First-principles data

| compound | space group | functional | modulus of rigidity [GPa] | Young modulus [GPa] |
|---|---|---|---|---|
| Zr4Ti4Re | R3 | r²SCAN | 42 | 112 |
| Ti$_{4}$VC$_{5}$ | I4/m | GGA-PBEsol | 201 | 486 |
| Tl3MnO4 | P63 | r2SCAN+U | 8 | 19 |
| KAuS | Cmcm | r²SCAN | 8 | 22 |
| La$_{2}$Zn$_{3}$Al$_{5}$ | P4mm | GGA-PBEsol | 53 | 130 |
| Ge4SbPTe4 | R3m | r²SCAN | 22 | 54 |
| Y$_{4}$NiRh$_{3}$BiTe$_{3}$ | R3m | r2SCAN+rVV10 | 51 | 131 |
| ZrPd$_{5}$Si | P4/mmm | r²SCAN | 66 | 177 |
| GeSi$_{4}$C$_{5}$ | I$\bar{4}$ | r²SCAN | 194 | 450 |
| CuO (cupric oxide) | C2/c | r2SCAN+U | 53 | 140 |
| In$_{3}$GaPa$_{12}$N$_{24}$ | Cm | r²SCAN | 80 | 210 |
| ZnGa$_{4}$As$_{4}$S | R3m | r²SCAN | 45 | 112 |